DFT results

* K2NiF4-type Sr2VO4, La-on-Sr substitution (La_Sr), site fraction 1/10: r2SCAN meta-GGA lattice parameter a 3.801 Å, lattice parameter c 12.72 Å, average bond length at the dopant site (9 nearest neighbors) 2.598 Å, ΔV/V (per-atom volumes) 0.489 %